First-principles data

Formula  Symmetry  Case  Method  Result
NaMgZn2GaO5  P21  -  DFT (r2SCAN)  density 4.44 g/cm³; energy above competing phases 40 meV/atom; cohesive energy 4.29 eV/atom
potassium copper niobium selenide KCu2NbSe4  Ama2, No. 40  -  r²SCAN+rVV10  density 4.72 g/cm³; energy above competing phases -3 meV/atom; cohesive energy 4.17 eV/atom
BaPtAl  R-3m  -  r²SCAN+rVV10  density 6.63 g/cm³; energy above competing phases 163 meV/atom; cohesive energy 4.75 eV/atom; states at Fermi level 0.52 per eV per atom
neodymium scandium hafnium nitride Nd2Sc13Hf15N30  C2/m, No. 12  -  DFT (r2SCAN)  density 9.32 g/cm³; energy above competing phases 33 meV/atom
Mg13Hg4Al12  I-43m  -  DFT (r2SCAN)  density 4.15 g/cm³; energy above competing phases 114 meV/atom; cohesive energy 2.30 eV/atom; states at Fermi level 0.27 per eV per atom
Ti-Ta-Pd compound Ti7Ta5Pd16  Pmmm, No. 47  -  DFT (r2SCAN)  density 11.12 g/cm³; energy above competing phases 3 meV/atom; cohesive energy 5.48 eV/atom; states at Fermi level 0.63 per eV per atom
cadmium protactinium oxide CdPa2O6  P-31m, No. 162  NM calculation  DFT (r2SCAN)  density 8.12 g/cm³; cohesive energy 6.53 eV/atom
Sr2Sn4Te2Se3S  P3m1, No. 156  -  r²SCAN+rVV10  density 5.51 g/cm³; energy above competing phases 71 meV/atom; cohesive energy 3.82 eV/atom